Relaxed structures from a DFT study of an O vacancy near the interface of Al2O3/SiO2 on Si(001)

They can include metastable forms and reference structures, such as a clean host or a free molecule. Learned potentials proposed many of the starting structures, and made any amorphous part.

A periodic cell (Al42H4O118Si118, charge +2), relaxed in r2SCAN:
282
Lattice="10.8885 0 0 0 10.8885 0 -0.3053 0.1939 35.7492" pbc="T T T"
O 5.456 0.234 0.08
Si 9.807 4.501 0.325
Si 9.133 9.342 0.33
Si 1.115 6.767 0.369
Si 6.951 7.111 0.408
Si 4.228 10.065 0.489
Si 1.935 1.923 0.573
Si 3.527 3.69 0.614
Si 6.424 1.194 0.939
Si 0.03 2.861 1.602
Si 5.352 8.315 1.626
Si 2.658 5.575 1.692
Si 8.176 5.574 1.685
Si 10.82 8.328 1.668
Si 8.206 0.052 1.791
Si 5.32 2.935 1.909
Si 2.767 0.238 1.957
Si 9.569 1.521 3.026
Si 4.045 6.936 3.026
Si 1.288 4.242 3.093
Si 6.824 4.266 3.101
Si 9.508 6.948 3.088
Si 6.697 9.631 3.109
Si 1.302 9.671 3.072
Si 4.104 1.502 3.353
Si -0.022 0.154 4.44
Si 8.173 2.844 4.412
Si 5.424 5.618 4.429
Si 2.681 8.285 4.407
Si 8.133 8.3 4.438
Si 2.664 2.927 4.513
Si 10.836 5.577 4.469
Si 5.458 0.09 4.579
Si 1.33 1.5 5.823
Si 6.849 1.49 5.826
Si 9.495 4.2 5.822
Si 4.072 4.26 5.821
Si 1.343 6.926 5.795
Si 6.773 6.953 5.811
Si 4.036 9.614 5.839
Si 9.498 9.674 5.789
Si 5.443 2.854 7.13
Si -0.021 8.296 7.129
Si 2.69 0.126 7.162
Si 8.171 0.124 7.192
Si -0.019 2.849 7.192
Si 2.702 5.592 7.182
Si 8.132 5.579 7.157
Si 5.417 8.277 7.198
Si 4.085 1.485 8.488
Si 9.533 1.465 8.547
Si 1.355 4.214 8.547
Si 6.766 4.221 8.505
Si 9.521 6.933 8.505
Si 1.341 9.633 8.504
Si 6.801 9.641 8.54
Si 4.05 6.928 8.556
Si 8.155 2.87 9.822
Si 0.001 0.071 9.881
Si 5.396 0.095 9.861
Si 2.758 2.848 9.871
Si 5.394 5.547 9.889
Si -0.008 5.597 9.892
Si 2.684 8.289 9.894
Si 8.182 8.277 9.894
Si 6.774 1.5 11.119
Si 1.419 1.42 11.163
Si 9.506 4.213 11.201
Si 6.778 6.904 11.202
Si 4.052 4.222 11.306
Si 1.347 6.949 11.298
Si 4.046 9.617 11.263
Si 9.583 9.587 11.29
Si 8.161 0.166 12.42
Si 0.074 2.824 12.416
Si 2.688 0.08 12.632
Si 5.471 2.814 12.552
Si 8.106 5.548 12.567
Si 5.42 8.227 12.583
Si 2.671 5.595 12.696
Si 0.039 8.242 12.782
Si 9.576 1.504 13.702
Si 6.816 9.708 13.745
Si 4.084 1.48 13.881
Si 1.233 4.156 13.946
Si 6.828 4.127 13.96
Si 9.454 6.785 14.031
Si 4.123 6.897 14.09
Si 1.429 9.668 14.193
Si 8.622 3.108 15.097
Si 8.331 8.572 15.073
Si 5.369 10.886 15.132
Si 2.87 3.013 15.163
Si 10.285 4.916 15.245
Si 10.535 10.876 15.211
Si 5.205 5.158 15.305
O 9.546 9.597 15.381
Si 3.176 8.588 15.454
O 3.968 4.139 15.582
O 4.346 9.7 15.6
H 6.013 0.595 16.327
O 8.241 2.237 16.456
O 2.295 2.41 16.565
H 10.685 5.231 16.644
O 7.641 8.386 16.551
O 10.432 0.716 16.675
O 5.774 5.414 16.8
O 2.954 8.177 17.044
Si 9.166 1.365 17.481
O 7.873 6.261 18.001
Si 8.059 7.846 17.991
Si 2.574 2.401 18.147
Si 6.498 5.43 18.227
O 3.888 10.405 18.225
O 8.323 0.295 18.333
Si 3.277 8.922 18.445
O 4.153 2.024 18.488
O 9.802 2.475 18.47
O 9.563 8.095 18.542
O 1.633 1.298 18.853
O 2.306 3.846 18.854
O 6.934 4.015 18.881
O 7.06 8.652 19.109
O 1.845 9.103 19.212
Si 4.357 0.63 19.279
O 5.66 6.143 19.366
O 4.187 8.277 19.578
Al 7.601 10.361 19.66
O 5.861 0.257 19.865
Si 9.924 2.717 20.034
Al 5.74 7.71 20.021
Si 9.675 8.011 20.169
O 0.07 3.913 20.269
Si 1.683 4.04 20.341
Al 1.537 1.044 20.548
Si 7.039 3.801 20.48
O 9.139 9.522 20.575
O 3.516 0.736 20.714
O 8.498 3.075 20.703
Si 1.537 8.843 20.746
O 10.532 1.326 20.767
O 8.964 6.738 20.767
O 0.249 7.935 20.816
O 2.074 5.441 20.949
O 5.861 2.827 20.958
O 2.128 2.671 21.24
O 7.817 0.461 21.288
Al 6.276 1.214 21.38
O 7.144 5.044 21.544
O 1.414 10.323 21.496
Al 9.506 10.949 21.589
O 6.145 7.876 21.716
O 2.481 8.197 21.92
Al 8.812 5.577 22.043
Al 2.834 6.445 22.093
Al 3.599 1.944 22.174
O 4.449 5.9 22.372
O 5.202 1.2 22.761
O 9.86 4.488 22.825
Al 6.228 6.037 22.869
Al 2.42 9.856 23.042
Al 5.681 8.668 23.165
O 10.113 10.789 23.157
O 2.766 0.761 23.417
O 8.104 6.468 23.409
O 4.136 9.495 23.39
O 3.36 3.176 23.491
O 2.409 5.897 23.749
Al 3.955 4.825 23.835
O 5.762 4.638 23.921
O 6.441 10.066 24.024
O 0.592 2.383 24.14
Al 4.866 10.991 24.078
O 5.887 7.328 24.234
Al 10.217 3.67 24.258
Al 10.316 1.054 24.392
O -0.028 7.503 24.392
Al 2.279 2.156 24.48
Al 9.099 7.281 24.555
O 1.818 9.322 24.658
O 9.085 2.243 24.773
Al 1.147 6.269 24.855
O 8.949 9.001 24.881
Al -0.023 9.174 25.202
O 0.134 4.872 25.302
Al 7.462 9.716 25.402
Al 5.824 4.196 25.6
O 7.581 3.915 25.687
O 4.029 4.597 25.678
O 4.228 10.833 25.741
O -0.015 10.926 25.659
Al 3.231 9.273 25.782
Al 7.645 2.163 25.918
O 5.747 2.276 25.925
Al 5.619 7.248 25.956
O 3.951 7.69 26.079
O 2.651 2.044 26.203
O 7.794 0.31 26.257
O 8.972 6.747 26.252
Al 8.085 5.278 26.612
O 6.358 5.781 26.6
O 1.591 6.465 26.585
O 6.526 8.708 26.57
Al 4.322 1.58 26.786
O -0.153 8.926 27.031
Al 0.288 5.218 27.114
O 9.493 4.444 27.301
Al 3.318 4.538 27.263
Al 0.092 10.853 27.406
O -0.12 1.917 27.525
O 2.606 9.06 27.454
O 1.599 4.087 27.611
Al 2.783 7.271 27.698
Al 9.659 7.679 27.709
O 8.003 2.214 27.773
Al 1.605 2.296 27.845
Al 8.09 0.507 27.995
O 4.078 3.082 28.012
O 1.673 0.485 28.07
Al 9.531 2.955 28.142
O 3.965 5.931 28.12
O 4.378 0.445 28.386
Al 6.708 8.796 28.35
O 10.546 6.304 28.459
O 8.251 8.13 28.605
Al 2.908 10.323 28.55
O 9.587 10.652 28.561
O 6.768 10.662 28.848
O 5.111 8.46 29.028
O 2.45 7.133 29.547
Si 5.494 0.512 29.667
O 9.876 3.478 29.727
O 2.191 2.61 29.81
Al 3.979 3.074 29.786
Al 4.369 6.386 29.866
Al 10.168 5.35 29.976
O 5.327 2.003 30.197
O 6.113 6.041 30.173
O 3.049 9.722 30.188
Si 9.832 10.685 30.236
O 0.519 10.742 30.424
Si 4.528 8.957 30.502
O 8.905 1.049 30.556
O 3.936 4.713 30.597
O 0.902 4.859 30.614
O 8.563 5.235 30.631
O 10.501 6.985 30.942
O 5.345 10.317 30.871
Al 1.46 6.832 30.994
O 9.299 9.4 31.005
Si 1.339 3.322 31.097
Al 9.441 2.563 31.2
Si 7.335 6.056 31.156
O 4.414 7.626 31.309
Al 1.793 10.13 31.389
O 7.883 7.473 31.718
Si 9.418 7.967 31.707
O 0.174 2.504 31.798
Si 3.289 4.883 32.147
O 1.408 8.518 32.071
O 2.522 3.469 32.237
O 2.361 6.138 32.307
O 8.247 2.897 32.417
O 2.483 0.303 32.538
O 7.094 5.291 32.738
O 4.505 5 33.18
O 9.993 8.086 33.23
Si 7.877 3.905 33.538
Si 0.64 8.515 33.546
Si 5.858 5.239 33.92
O 0.662 10.065 34.01
Si 2.004 11.011 34.049
O 6.513 3.834 34.47
O 9.06 4.237 34.55
O 1.306 7.589 34.684
O 1.611 1.498 34.792
O 3.111 10.1 34.842
O 5.936 6.503 34.88
H 9.284 10.249 34.874
H 3.663 4.075 34.972
O 7.715 8.414 35.589
O -0.288 5.83 35.707

A periodic cell (Al42H4O118Si118, charge +2), relaxed in r2SCAN:
282
Lattice="10.8885 0 0 0 10.8885 0 -0.3053 0.1939 35.7492" pbc="T T T"
Si 7.081 7.088 0.038
Si 6.748 1.393 0.218
Si 1.034 6.615 0.218
Si 9.217 9.433 0.27
Si 4.432 10.154 0.392
Si 3.643 3.675 0.494
Si 9.774 4.364 0.503
Si 2.018 1.922 0.586
Si 5.494 8.291 1.447
Si 8.173 0.143 1.646
Si 2.691 5.533 1.572
Si 8.179 5.645 1.648
Si -0.004 8.306 1.557
Si 0.156 2.83 1.733
Si 5.503 2.834 1.669
Si 2.931 0.247 1.937
Si 4.111 6.944 2.849
Si 1.409 9.649 2.949
Si 9.599 1.464 2.979
Si 6.841 4.25 2.977
Si 9.558 6.988 3.012
Si 6.816 9.633 2.961
Si 1.417 4.253 3.096
Si 4.274 1.568 3.236
Si 8.228 2.857 4.335
Si 5.458 5.613 4.324
Si 2.775 8.274 4.312
Si 0.06 0.114 4.366
Si 0.012 5.598 4.413
Si 8.194 8.331 4.386
Si 5.557 0.078 4.475
Si 2.799 2.919 4.483
Si 1.413 1.489 5.737
Si 9.559 4.203 5.746
Si 1.422 6.941 5.722
Si 6.832 6.945 5.712
Si 4.121 9.62 5.74
Si 9.58 9.668 5.74
Si 6.92 1.486 5.751
Si 4.158 4.276 5.782
Si 2.767 0.117 7.106
Si 8.248 0.133 7.146
Si 0.053 2.846 7.127
Si 5.526 2.851 7.094
Si 2.765 5.602 7.141
Si 8.192 5.579 7.102
Si 0.058 8.293 7.096
Si 5.486 8.277 7.134
Si 4.151 1.485 8.439
Si 9.605 1.473 8.498
Si 1.417 4.217 8.491
Si 6.843 4.219 8.466
Si 4.122 6.935 8.506
Si 9.584 6.929 8.455
Si 1.418 9.634 8.462
Si 6.869 9.645 8.482
Si 0.069 0.076 9.85
Si 5.469 0.102 9.84
Si 2.82 2.852 9.838
Si 8.224 2.867 9.81
Si 5.463 5.548 9.861
Si 0.05 5.592 9.868
Si 2.756 8.289 9.875
Si 8.239 8.276 9.864
Si 1.475 1.435 11.129
Si 6.838 1.51 11.117
Si 9.561 4.218 11.186
Si 6.839 6.905 11.183
Si 4.119 9.619 11.238
Si 4.118 4.221 11.279
Si 1.415 6.943 11.27
Si 9.64 9.591 11.25
Si 8.218 0.157 12.435
Si 0.128 2.825 12.416
Si 2.753 0.102 12.601
Si 5.534 2.83 12.578
Si 8.159 5.551 12.576
Si 5.478 8.218 12.593
Si 2.738 5.586 12.698
Si 0.095 8.248 12.751
Si 9.617 1.525 13.706
Si 6.874 9.691 13.761
Si 4.142 1.476 13.882
Si 1.296 4.149 13.944
Si 6.88 4.153 14.005
Si 9.532 6.787 14.013
Si 4.172 6.89 14.105
Si 1.465 9.704 14.128
Si 8.681 3.12 15.141
Si 8.407 8.56 15.101
Si 2.911 2.985 15.2
Si 5.414 10.869 15.15
Si 10.579 10.905 15.235
Si 10.359 4.926 15.254
O 9.617 9.605 15.336
Si 5.245 5.16 15.418
Si 3.173 8.615 15.412
O 4.011 4.119 15.578
O 4.378 9.686 15.588
H 6.048 0.575 16.351
O 8.301 2.252 16.491
O 2.325 2.382 16.587
H -0.118 5.264 16.643
O 7.771 8.356 16.582
O 10.452 0.716 16.701
O 5.73 5.368 16.945
O 2.812 8.239 16.962
Si 9.193 1.358 17.545
O 7.883 6.223 18.003
Si 8.107 7.805 18.049
Si 2.567 2.365 18.19
O 3.834 10.385 18.228
O 8.335 0.269 18.347
Si 6.525 5.408 18.358
Si 3.213 8.897 18.395
O 4.141 1.987 18.535
O 9.819 2.453 18.548
O 9.595 8.002 18.648
O 1.615 1.265 18.881
O 2.296 3.819 18.864
O 6.969 3.995 19.004
O 7.092 8.645 19.101
O 1.833 9.029 19.247
Si 4.332 0.578 19.312
O 4.191 8.127 19.349
O 5.785 6.141 19.543
Al 7.613 10.338 19.699
O 5.843 0.223 19.871
Al 5.717 7.778 20.029
Si 9.961 2.703 20.12
O 0.109 3.905 20.327
Si 9.688 7.977 20.286
Si 1.728 4.012 20.383
Al 1.536 0.979 20.586
Si 7.079 3.767 20.612
O 9.191 9.514 20.62
O 3.482 0.652 20.74
O 10.553 1.3 20.836
O 8.547 3.059 20.797
Si 1.567 8.735 20.789
O 0.28 7.821 20.877
O 2.201 5.39 20.98
O 8.915 6.772 20.95
O 5.904 2.779 21.06
O 2.156 2.629 21.248
O 7.81 0.441 21.286
Al 6.241 1.135 21.426
O 1.369 10.226 21.507
O 5.97 8.281 21.644
O 7.185 4.992 21.701
Al 9.491 10.937 21.665
O 2.57 8.123 21.929
Al 8.846 5.573 22.209
Al 2.894 6.351 22.214
Al 3.542 1.871 22.253
O 4.523 5.795 22.564
O 5.137 1.087 22.791
O 9.917 4.463 22.928
Al 6.31 5.818 23.148
Al 2.334 9.882 23.081
Al 5.569 8.62 23.245
O 9.981 10.812 23.272
O 2.579 0.771 23.381
O 3.351 3.099 23.572
O 8.102 6.317 23.646
O 4.023 9.488 23.651
O 2.342 5.757 23.806
Al 4.008 4.695 23.964
O 5.884 4.423 24.114
O 6.418 9.962 24.108
Al 4.965 10.978 24.214
O 0.496 2.371 24.289
O 5.862 7.242 24.261
Al 10.12 3.653 24.413
Al 10.174 1.065 24.527
O -0.128 7.425 24.528
Al 2.202 2.121 24.553
O 1.647 9.362 24.626
O 8.953 2.287 24.932
Al 1.039 6.159 24.886
Al 9.043 7.099 24.893
O 8.858 8.838 25.099
Al -0.114 9.161 25.304
O -0.057 4.848 25.499
Al 3.188 9.319 25.61
Al 7.345 9.55 25.551
O 4.109 4.638 25.739
O -0.149 10.949 25.79
O 4.178 10.916 25.781
Al 5.942 4.171 25.851
O 3.772 7.664 25.869
O 5.789 2.246 25.999
Al 5.43 7.14 25.994
Al 7.639 2.056 26.245
O 7.7 0.164 26.327
O 2.665 2.129 26.258
O 7.623 3.853 26.446
O 1.492 6.445 26.573
O 8.971 6.637 26.641
O 6.24 8.611 26.632
O 6.339 5.81 26.7
Al 4.33 1.645 26.85
O -0.104 8.965 27.127
Al 3.337 4.615 27.285
Al 0.286 5.242 27.29
O 2.547 9.142 27.267
Al 7.991 5.312 27.38
Al 2.692 7.376 27.474
Al 0.179 10.908 27.521
O 1.668 4.139 27.654
O -0.063 1.993 27.804
Al 1.667 2.327 27.945
O 3.966 6.129 27.944
Al 9.655 7.851 27.864
O 8.077 1.822 27.999
O 4.193 3.237 28.032
O 9.655 4.425 27.963
O 1.79 0.495 28.074
Al 8.097 10.885 28.069
O 8.185 8.792 28.276
O 4.382 0.642 28.431
Al 6.404 8.681 28.444
Al 9.434 2.744 28.53
Al 3.072 10.267 28.46
O -0.228 6.521 28.689
O 9.735 10.769 28.715
O 4.632 8.955 28.878
O 6.668 10.616 29.032
O 2.331 7.166 29.306
O 8.063 5.686 29.39
O 6.042 7.082 29.445
Si 5.473 0.614 29.741
Al 4.117 6.646 29.674
O 2.281 2.604 29.798
Al 4.05 3.175 29.797
Al 9.791 5.106 29.78
O 9.195 3.377 30.184
O 0.687 4.611 30.206
O 2.844 9.842 30.184
O 5.372 2.119 30.274
Si 9.937 10.609 30.347
O 4.04 4.925 30.444
Al 1.09 6.458 30.369
Si 7.102 6.444 30.503
Si 4.303 9.153 30.51
O 0.535 0.165 30.586
O 9.813 9.017 30.604
O 8.889 0.687 31.033
Si 1.32 3.29 31.019
O 5.141 10.459 30.971
O 10.218 6.459 31.107
O 4.321 7.728 31.165
O 7.873 7.589 31.348
Al 1.721 10.224 31.452
Al 9.332 2.29 31.603
Si 9.449 7.809 31.606
O 6.536 5.537 31.731
O 0.174 2.544 31.815
O 2.097 6.192 31.79
Si 3.231 5.122 31.951
O 2.545 3.652 32.066
O 1.278 8.647 32.065
O 2.456 0.293 32.666
O 8.255 2.475 32.94
O 4.322 5.427 33.09
O 9.871 8.12 33.143
Si 5.929 5.456 33.256
Si 0.552 8.488 33.48
O 6.373 4.058 33.915
Si 1.956 10.925 34.145
O 0.641 9.952 34.197
Si 7.532 2.967 34.254
O 6.338 6.626 34.344
O 1.178 7.407 34.525
H 3.645 4.091 34.817
H 9.353 10.351 34.819
O 1.533 1.425 34.866
O 3.106 10.055 34.926
O 8.685 3.727 35.126
O 7.848 8.474 35.506
O 5.284 0.466 35.556
O 10.508 5.65 35.618

A periodic cell (Al42H4O118Si118, charge +1, net moment 1 μB), relaxed in r2SCAN:
282
Lattice="10.8885 0 0 0 10.8885 0 -0.3053 0.1939 35.7492" pbc="T T T"
Si 7.143 7.058 0.054
Si 6.766 1.333 0.231
Si 1.063 6.565 0.222
Si 9.269 9.399 0.308
Si 4.465 10.089 0.415
Si 3.667 3.611 0.493
Si 9.822 4.313 0.534
Si 2.052 1.851 0.574
Si 5.538 8.239 1.445
Si 2.727 5.483 1.56
Si 8.224 5.6 1.649
Si 0.041 8.255 1.569
Si 8.201 0.101 1.656
Si 0.204 2.775 1.732
Si 5.532 2.785 1.669
Si 2.972 0.199 1.937
Si 4.146 6.896 2.848
Si 9.632 1.425 2.985
Si 6.871 4.208 2.976
Si 9.594 6.943 3.027
Si 1.446 9.608 2.961
Si 6.846 9.587 2.973
Si 1.457 4.206 3.099
Si 4.303 1.528 3.246
Si 8.258 2.819 4.332
Si 5.491 5.569 4.321
Si 2.811 8.229 4.311
Si 0.088 0.072 4.366
Si 0.048 5.55 4.41
Si 8.23 8.29 4.385
Si 5.584 0.037 4.473
Si 2.837 2.881 4.482
Si 1.44 1.453 5.737
Si 9.587 4.164 5.749
Si 1.452 6.9 5.724
Si 6.862 6.907 5.714
Si 4.149 9.581 5.745
Si 9.609 9.63 5.747
Si 6.949 1.448 5.751
Si 4.189 4.239 5.789
Si 2.793 0.081 7.101
Si 8.276 0.099 7.143
Si 0.081 2.809 7.123
Si 5.555 2.814 7.09
Si 8.22 5.543 7.097
Si 2.795 5.565 7.14
Si 5.515 8.24 7.13
Si 0.087 8.255 7.092
Si 4.174 1.452 8.438
Si 9.628 1.442 8.5
Si 1.44 4.184 8.493
Si 6.87 4.186 8.466
Si 4.146 6.905 8.508
Si 9.608 6.896 8.456
Si 1.441 9.602 8.461
Si 6.892 9.614 8.483
Si 5.489 0.069 9.833
Si 2.843 2.82 9.832
Si 8.248 2.837 9.806
Si 0.093 10.933 9.844
Si 5.487 5.516 9.854
Si 0.072 5.56 9.864
Si 8.264 8.247 9.857
Si 2.78 8.26 9.87
Si 1.496 1.405 11.128
Si 6.856 1.481 11.111
Si 9.584 4.187 11.189
Si 6.859 6.878 11.177
Si 4.136 9.592 11.241
Si 4.138 4.194 11.276
Si 1.432 6.92 11.269
Si 9.66 9.565 11.25
Si 8.238 0.133 12.421
Si 0.149 2.792 12.413
Si 2.77 0.073 12.601
Si 5.55 2.802 12.566
Si 8.178 5.527 12.566
Si 5.498 8.192 12.584
Si 2.755 5.563 12.684
Si 0.113 8.226 12.751
Si 9.633 1.493 13.706
Si 6.894 9.67 13.751
Si 4.155 1.455 13.883
Si 1.315 4.125 13.936
Si 6.89 4.133 13.991
Si 9.54 6.768 14.014
Si 4.183 6.873 14.1
Si 1.481 9.684 14.143
Si 8.689 3.101 15.117
Si 8.418 8.542 15.094
Si 5.433 10.847 15.136
Si 2.931 2.975 15.19
Si 10.371 4.9 15.236
Si 10.588 10.88 15.237
Si 5.259 5.147 15.386
Si 3.195 8.595 15.414
O 9.633 9.574 15.372
O 4.034 4.099 15.596
O 4.405 9.662 15.6
H 6.071 0.555 16.335
O 8.304 2.244 16.48
O 2.331 2.382 16.584
H -0.112 5.224 16.632
O 7.751 8.348 16.573
O 10.456 0.702 16.706
O 5.758 5.39 16.909
O 2.846 8.227 16.979
Si 9.196 1.357 17.531
O 7.888 6.238 18.037
Si 8.097 7.822 18.042
Si 2.562 2.381 18.182
O 3.822 10.409 18.229
Si 6.514 5.427 18.336
O 8.332 0.285 18.356
Si 3.215 8.915 18.401
O 4.134 2.009 18.55
O 9.816 2.458 18.538
O 9.586 8.043 18.637
O 1.608 1.287 18.883
O 2.285 3.835 18.859
O 6.937 4.011 18.992
O 7.083 8.662 19.105
O 1.82 9.048 19.238
Si 4.32 0.596 19.316
O 4.178 8.191 19.411
O 5.743 6.164 19.503
Al 7.602 10.357 19.698
O 5.829 0.233 19.883
Al 5.715 7.787 20.033
Si 9.944 2.72 20.105
O 0.092 3.922 20.32
Si 9.676 8.002 20.271
Si 1.711 4.032 20.372
Al 1.523 1.005 20.583
Si 7.056 3.783 20.595
O 9.175 9.533 20.628
O 3.47 0.674 20.748
O 10.537 1.322 20.836
O 8.528 3.081 20.78
Si 1.553 8.762 20.78
O 8.904 6.786 20.918
O 0.265 7.849 20.874
O 2.176 5.412 20.973
O 5.887 2.793 21.057
O 2.14 2.654 21.248
O 7.796 0.459 21.296
Al 6.226 1.153 21.432
O 1.354 10.252 21.504
O 7.151 5.013 21.68
O 5.986 8.236 21.667
Al 9.48 10.959 21.665
O 2.547 8.149 21.928
Al 8.81 5.597 22.177
Al 2.869 6.379 22.201
Al 3.528 1.901 22.252
O 4.494 5.821 22.553
O 5.121 1.118 22.799
O 9.871 4.492 22.916
Al 6.277 5.861 23.127
Al 2.323 9.906 23.076
Al 5.556 8.644 23.247
O 9.977 10.844 23.275
O 2.565 0.799 23.386
O 3.331 3.132 23.57
O 8.065 6.374 23.595
O 4.01 9.512 23.628
O 2.32 5.801 23.799
Al 3.981 4.734 23.963
O 5.856 4.473 24.117
O 6.39 9.996 24.116
Al 4.925 10.999 24.213
O 0.476 2.424 24.276
O 5.829 7.268 24.271
Al 10.095 3.703 24.406
Al 10.157 1.117 24.518
Al 2.179 2.156 24.548
O -0.158 7.475 24.498
O 1.633 9.39 24.624
Al 9.003 7.155 24.839
O 8.935 2.33 24.935
Al 1.019 6.221 24.875
O 8.827 8.897 25.062
Al -0.147 9.219 25.264
O -0.081 4.911 25.474
Al 3.148 9.342 25.642
Al 7.321 9.597 25.559
O 4.067 4.671 25.74
O 4.142 10.934 25.786
O -0.147 11.007 25.774
Al 5.901 4.208 25.856
O 3.752 7.705 25.909
O 5.76 2.276 26.008
Al 5.408 7.181 26.001
O 7.691 0.206 26.341
Al 7.619 2.099 26.256
O 2.633 2.155 26.256
O 7.584 3.894 26.437
O 1.477 6.491 26.564
O 8.871 6.689 26.566
O 6.224 8.648 26.638
O 6.277 5.836 26.729
Al 4.297 1.681 26.854
O -0.151 9.007 27.076
Al 3.292 4.653 27.285
Al 0.253 5.297 27.265
O 2.497 9.167 27.303
Al 7.961 5.352 27.367
Al 2.634 7.405 27.536
Al 0.153 10.937 27.509
O 1.62 4.174 27.632
O -0.1 2.023 27.827
Al 9.597 7.882 27.783
Al 1.626 2.368 27.943
O 9.631 4.46 27.918
O 8.064 1.871 28.014
O 4.158 3.277 28.03
O 3.891 6.155 27.989
O 1.756 0.532 28.084
Al 8.085 10.933 28.088
O 8.159 8.822 28.281
O 4.352 0.674 28.433
Al 6.383 8.704 28.452
Al 3.038 10.309 28.474
Al 9.411 2.811 28.552
O 10.569 6.575 28.567
O 9.733 10.764 28.715
O 4.618 8.982 28.89
O 6.646 10.657 29.033
O 8.058 5.74 29.358
O 2.291 7.202 29.405
O 6.005 7.087 29.467
Si 5.451 0.656 29.739
Al 9.845 5.241 29.726
Al 4.098 6.674 29.71
O 2.243 2.672 29.77
Al 4.02 3.218 29.798
O 9.235 3.521 30.184
O 2.811 9.851 30.183
O 5.346 2.162 30.264
O 0.739 4.763 30.275
Si 9.893 10.709 30.359
O 4.047 4.961 30.474
Si 7.085 6.43 30.498
Si 4.285 9.193 30.52
O 0.505 0.173 30.661
Al 1.167 6.633 30.669
O 9.631 9.177 30.748
O 8.862 0.885 30.9
Si 1.327 3.381 31.011
O 5.114 10.507 30.968
O 10.222 6.596 31.055
O 4.299 7.775 31.193
O 7.822 7.576 31.37
Al 1.674 10.149 31.462
Al 9.344 2.42 31.591
Si 9.376 7.873 31.633
O 6.57 5.486 31.724
O 0.188 2.625 31.805
O 1.177 8.498 31.95
O 2.603 3.621 32.044
Si 3.304 5.087 32.018
O 2.173 6.17 32.005
O 2.534 11.027 32.653
O 8.293 2.477 32.95
O 4.409 5.372 33.134
O 9.834 8.069 33.179
Si 6.015 5.423 33.279
Si 0.53 8.397 33.454
O 6.445 4.035 33.953
O 0.68 9.886 34.075
Si 2.018 10.834 34.139
Si 7.579 2.918 34.291
O 6.425 6.611 34.335
O 1.18 7.354 34.505
O 1.582 1.334 34.846
H 3.678 4.016 34.816
H 9.44 10.322 34.87
O 3.124 9.955 34.956
O 8.742 3.646 35.166
O 5.298 0.412 35.544
O 7.902 8.451 35.508
O 10.54 5.599 35.612
